First-principles data

InAl2Ga2PAs4 (space group Cm, no. 8); optPBE-vdW (remark: doubtful: it includes the strain energy of another functional's geometry); mixing energy relative to InAl4PAs4 and InGa4PAs4 in the Cm structure: 0.491 meV per atom
InAl3GaPAs4 (space group Cm, no. 8); optPBE-vdW (remark: doubtful: it includes the strain energy of another functional's geometry); mixing energy relative to InAl4PAs4 and InGa4PAs4 in the Cm structure: -1.157 meV per atom
InAlGa3PAs4 (space group Cm, no. 8); PBEsol0; mixing energy relative to InAl4PAs4 and InGa4PAs4 in the Cm structure: -2.001 meV per atom